Calculated properties

Crystal, Symmetry, System, Method, Calculated bandgap energy [eV]
monoclinic LuWO4, P2/c, +0.8% (010) biaxial strain, HSE, 0.0